| Formula | Symmetry | Theory | Result |
|---|---|---|---|
| trigonal RbLiTcCl₆ | P3̄1c, #163 | r²SCAN+rVV10 | Li quadrupolar coupling constant C_Q (absolute value) 0.010 MHz; highest ν_NQR(Li) 0.005 MHz; technetium electric field gradient (V_zz) 0.01 ×10²¹ V/m²; Tc quadrupolar asymmetry parameter η_Q 0.51; Tc quadrupolar coupling constant C_Q (absolute value) 0.032 MHz; highest ν_NQR(Tc) 0.005 MHz |
| trigonal Ag₅In₂O₆ | P3̄1m, #162 | r²SCAN | O quadrupolar coupling constant C_Q (absolute value) 3.56 MHz; highest ν_NQR(O) 1.07 MHz |
| Li2Sc2Au2InAl | P-4m2 | r²SCAN | In quadrupolar coupling constant C_Q (absolute value) 4.60 MHz; highest ν_NQR(In) 0.767 MHz; aluminum electric field gradient (V_zz) 0.011 ×10²¹ V/m²; Al quadrupolar asymmetry parameter η_Q 0.00; Al quadrupolar coupling constant C_Q (absolute value) 0.040 MHz; highest ν_NQR(Al) 0.012 MHz |
| tetragonal MgTi₂Rh₅B₂ | P4/mbm, #127 | r²SCAN | Ti quadrupolar coupling constant C_Q (absolute value) 11.5 MHz; highest ν_NQR(Ti) 2.36 MHz; boron electric field gradient (V_zz) 0.35 ×10²¹ V/m²; B quadrupolar asymmetry parameter η_Q 0.75; B quadrupolar coupling constant C_Q (absolute value) 0.342 MHz; highest ν_NQR(B) 0.186 MHz |
| CmAlH6 | R-3m | r²SCAN | H quadrupolar coupling constant C_Q (absolute value) 0.049 MHz; highest ν_NQR(H) 0.045 MHz |
| orthorhombic ScCrMn | I2₁2₁2₁, #24 | r²SCAN | Cr quadrupolar coupling constant C_Q (absolute value) 6.24 MHz; highest ν_NQR(Cr) 3.51 MHz; manganese electric field gradient (V_zz) -3.20 ×10²¹ V/m²; Mn quadrupolar asymmetry parameter η_Q 0.27; Mn quadrupolar coupling constant C_Q (absolute value) 25.5 MHz; highest ν_NQR(Mn) 7.55 MHz |
| K2Mn2C12O12·2H2O | P21/c | r²SCAN+rVV10 | Mn quadrupolar coupling constant C_Q (absolute value) 32.3 MHz; highest ν_NQR(Mn) 9.30 MHz |
| rhombohedral La₂Cu₁₅Zn₂ | R3̄m, #166 | r²SCAN | Zn quadrupolar coupling constant C_Q (absolute value) 5.37 MHz; highest ν_NQR(Zn) 1.61 MHz |